First-principles data

With r²SCAN, we obtain for Rb2AgPbF6 [Fm-3m] a reflectance (450 nm) of 1 %, a reflectance (550 nm) of 0.0 %, a reflectance (633 nm) of 19 % and a reflectance (650 nm) of 40 %.

Calculations on monoclinic Pd1 Te3 Zr1 [P21/m] with r2SCAN+rVV10 yield a reflectance (450 nm) of 39 %, a reflectance (550 nm) of 43 %, a reflectance (633 nm) of 39 % and a reflectance (650 nm) of 38 %.

Calculations on orthorhombic Ge3 Pd2 Sc2 [Cmcm] with r²SCAN yield a reflectance (450 nm) of 50 %, a reflectance (550 nm) of 50 %, a reflectance (633 nm) of 50 % and a reflectance (650 nm) of 51 %.

With r²SCAN, we obtain for orthorhombic Al2 Au1 Ca1 Zn1 [Imm2] a reflectance (450 nm) of 55 %, a reflectance (550 nm) of 60 %, a reflectance (633 nm) of 64 % and a reflectance (650 nm) of 64 %.

With r²SCAN, we obtain for HfPt6Zn [P4/mmm] a reflectance (450 nm) of 61 %, a reflectance (550 nm) of 59 %, a reflectance (633 nm) of 55 % and a reflectance (650 nm) of 54 %.

Calculations on tetragonal Ag5 Al3 La2 [P-4m2] with r²SCAN yield a reflectance (450 nm) of 48 %, a reflectance (550 nm) of 59 %, a reflectance (633 nm) of 67 % and a reflectance (650 nm) of 67 %.

Calculations on rhombohedral Ba3 Ga1 Pt8 [R3m] with r²SCAN yield a reflectance (450 nm) of 50 %, a reflectance (550 nm) of 51 %, a reflectance (633 nm) of 53 % and a reflectance (650 nm) of 53 %.

Calculations on hexagonal Cu1 La1 Si1 [P63/mmc] with r²SCAN yield a reflectance (450 nm) of 41 %, a reflectance (550 nm) of 40 %, a reflectance (633 nm) of 44 % and a reflectance (650 nm) of 44 %.

Calculations on monoclinic B1 Br3 C2 Gd4 [P21/m] with r²SCAN yield a reflectance (450 nm) of 23 %, a reflectance (550 nm) of 24 %, a reflectance (633 nm) of 25 % and a reflectance (650 nm) of 25 %.

Calculations on β-CeS2 with r²SCAN yield a reflectance (450 nm) of 30 %, a reflectance (550 nm) of 30 %, a reflectance (633 nm) of 27 % and a reflectance (650 nm) of 27 %.

Calculations on tetragonal Ag4 Al9 Ba1 [I4/mcm] with r²SCAN yield a reflectance (450 nm) of 67 %, a reflectance (550 nm) of 70 %, a reflectance (633 nm) of 70 % and a reflectance (650 nm) of 70 %.

With r²SCAN, we obtain for rhombohedral Co1 Fe3 Y2 [R-3m] a reflectance (450 nm) of 52 %, a reflectance (550 nm) of 55 %, a reflectance (633 nm) of 59 % and a reflectance (650 nm) of 60 %.

With r²SCAN, we obtain for monoclinic Al3 Ga2 La1 [C2/m] a reflectance (450 nm) of 65 %, a reflectance (550 nm) of 65 %, a reflectance (633 nm) of 67 % and a reflectance (650 nm) of 67 %.

With r²SCAN, we obtain for tetragonal Au4 Nb1 [I4/mmm] a reflectance (450 nm) of 49 %, a reflectance (550 nm) of 57 %, a reflectance (633 nm) of 65 % and a reflectance (650 nm) of 67 %.

Calculations on HgMnTe2 [R3m] with r2SCAN+rVV10 yield a reflectance (450 nm) of 44 %, a reflectance (550 nm) of 42 %, a reflectance (633 nm) of 47 % and a reflectance (650 nm) of 48 %.

With r²SCAN, we obtain for cubic Li2 Tl1 Y1 [Fm-3m] a reflectance (450 nm) of 47 %, a reflectance (550 nm) of 45 %, a reflectance (633 nm) of 45 % and a reflectance (650 nm) of 45 %.

Calculations on orthorhombic Cd1 Cs1 H1 [Cmcm] with r2SCAN+rVV10 yield a reflectance (450 nm) of 20 %, a reflectance (550 nm) of 34 %, a reflectance (633 nm) of 37 % and a reflectance (650 nm) of 37 %.

With r2SCAN+rVV10, we obtain for hexagonal Br1 La5 Sb3 [P63/mcm] a reflectance (450 nm) of 37 %, a reflectance (550 nm) of 30 %, a reflectance (633 nm) of 26 % and a reflectance (650 nm) of 27 %.

With r²SCAN, we obtain for tetragonal Ni5 Sb1 Zn2 [I4/mmm] a reflectance (450 nm) of 43 %, a reflectance (550 nm) of 57 %, a reflectance (633 nm) of 62 % and a reflectance (650 nm) of 63 %.

With r²SCAN, we obtain for Sr2NiPd3Sb4 [P-4m2] a reflectance (450 nm) of 33 %, a reflectance (550 nm) of 41 %, a reflectance (633 nm) of 54 % and a reflectance (650 nm) of 56 %.

Calculations on tetragonal Fe1 Ni1 Zn2 [P4/mmm] with r²SCAN yield a reflectance (450 nm) of 49 %, a reflectance (550 nm) of 53 %, a reflectance (633 nm) of 53 % and a reflectance (650 nm) of 53 %.

Calculations on tetragonal Al2 Ti1 [I41/amd] with r²SCAN yield a reflectance (450 nm) of 48 %, a reflectance (550 nm) of 54 %, a reflectance (633 nm) of 55 % and a reflectance (650 nm) of 55 %.

With r2SCAN+rVV10, we obtain for orthorhombic Cs1 Sb1 Te3 Zn1 [Cmcm] a reflectance (450 nm) of 39 %, a reflectance (550 nm) of 45 %, a reflectance (633 nm) of 42 % and a reflectance (650 nm) of 41 %.

With r²SCAN, we obtain for tetragonal Ga5 Hf1 Pt1 [P4/mmm] a reflectance (450 nm) of 57 %, a reflectance (550 nm) of 58 %, a reflectance (633 nm) of 63 % and a reflectance (650 nm) of 62 %.

With r²SCAN, we obtain for cubic La1 O4 Pd3 [Pm-3n] a reflectance (450 nm) of 35 %, a reflectance (550 nm) of 32 %, a reflectance (633 nm) of 30 % and a reflectance (650 nm) of 29 %.

With r²SCAN, we obtain for rhombohedral Rh1 Ru2 Y4 [R-3m] a reflectance (450 nm) of 43 %, a reflectance (550 nm) of 50 %, a reflectance (633 nm) of 56 % and a reflectance (650 nm) of 57 %.

With r²SCAN, we obtain for Hf3TiAs2P2 [P3m1] a reflectance (450 nm) of 45 %, a reflectance (550 nm) of 47 %, a reflectance (633 nm) of 48 % and a reflectance (650 nm) of 49 %.

Calculations on monoclinic C3 Nb5 Sc1 [C2/m] with r²SCAN yield a reflectance (450 nm) of 49 %, a reflectance (550 nm) of 50 %, a reflectance (633 nm) of 51 % and a reflectance (650 nm) of 51 %.

With r²SCAN, we obtain for orthorhombic Au1 Ga1 Pd2 [Fmmm] a reflectance (450 nm) of 57 %, a reflectance (550 nm) of 61 %, a reflectance (633 nm) of 63 % and a reflectance (650 nm) of 63 %.

Calculations on cubic Al1 Co1 Hf1 Ni1 [F-43m] with r²SCAN yield a reflectance (450 nm) of 36 %, a reflectance (550 nm) of 55 %, a reflectance (633 nm) of 56 % and a reflectance (650 nm) of 56 %.

Calculations on Mg2Rh2In3 [C2/m] with r²SCAN yield a reflectance (450 nm) of 51 %, a reflectance (550 nm) of 52 %, a reflectance (633 nm) of 54 % and a reflectance (650 nm) of 54 %.

Calculations on orthorhombic Ru2 Sc1 Y2 [Immm] with r²SCAN yield a reflectance (450 nm) of 54 %, a reflectance (550 nm) of 54 %, a reflectance (633 nm) of 54 % and a reflectance (650 nm) of 54 %.